A surface Mo atom (bonded to 10 Mo, and to Ta and Cl of the adsorbate; level with the adsorbate-free surface's top heavy atom; one of 2 alike) beside the adsorbed product of the step TaCl5 → TaCl4* + Cl* on bare Mo(110) (coverage 0.89 per nm²) was studied in r2SCAN+rVV10 (remark: the product may have lower forms), where its d_min(Mo–Mo) equals 2.65 Å, its max. Mo-Mo bond distance equals 3.17 Å, its Mo–Ta(ads) bond length equals 2.56 Å and its Mo–Cl(ads) bond length equals 2.59 Å.